Computed values

formula  symmetry  case  theory  remark  result
MgPb2S3  P-3m1  at the lattice parameters of Pb2CdS3  TASK  -  calculated band gap E_g 1.66 eV
Al3Ga3S3SeTe2  P31m  -  mTASK  -  calculated band gap E_g 2.42 eV
Cu2KO4V  I-42m  -  PBEsol  doubtful  average electronic part of the relative permittivity 9.005; n_∞ (orientational average) 3.001
ScInW2O8  P-3m1  -  HSE06  -  calculated band gap E_g 4.86 eV
Cr2NNiPt  P4/mmm  -  HSE06  -  calculated band gap E_g 0.00 eV
At2Ca3I4  P-1  -  LDA  -  E_form -1.94 eV atom⁻¹
Ga2NiRh3  P-3m1  [0001]–[11-20] shear strain: +0.75%  HISS  -  density of states N(E) averaged over approximately E_F ± 0.2 eV 0.161 states/eV per atom; spin polarization around the Fermi energy -17.85 %; largest local magnetic moment (spin contribution) 1.483 μ_B; E_strain 0.220 meV atom⁻¹; shear stress σ_s 0.742 GPa
MgPd2Pt  P4/mmm  -  HSE06  -  density of states N(E) averaged over approximately E_F ± 0.2 eV 0.558 states/eV per atom
Sn3Si2  Imm2  -1% uniaxial strain along [010]  r²SCAN+D3(BJ)  -  density of states N(E) averaged over approximately E_F ± 0.2 eV 0.042 states/eV per atom
Ga7Hf  Fm-3m  -  r²SCAN+SOC  -  E_form -0.07 eV atom⁻¹
Pt2S4Te2Zr  P3m1  -  r²SCAN+rVV10  -  density of states N(E) averaged over approximately E_F ± 0.2 eV 0.169 states/eV per atom; Hill-averaged shear modulus G_H 28.72 GPa; isotropic Young's modulus in the Voigt–Reuss–Hill (VRH) scheme 69.87 GPa; C11 144.8 GPa; C12 38.53 GPa; C13 18.79 GPa
Mo5Nb2Ta  I4/mmm  biaxially strained by -1.5% in the (001) plane  r²SCAN+SOC  -  volume per atom 16.1 Å³/atom
AlBa2GaGe2Zn4  Amm2  at the lattice parameters of Ba2Zn4AlGaSn2  r²SCAN  -  lowest optical phonon frequency at Γ (imaginary shown as negative) 45.66 cm⁻¹
ordered ZnSe0.5Te0.5  I-42d  -  PBEsol  -  lowest optical phonon frequency at Γ (imaginary shown as negative) 59.36 cm⁻¹
Ag4OSe  P4mm  -  MACE-MPA-0 (machine-learned potential)  -  C44 3.62 GPa; ν_VRH 0.315
BaSiP2O8  C2/m  -  r²SCAN+D4  -  static dielectric constant 7.8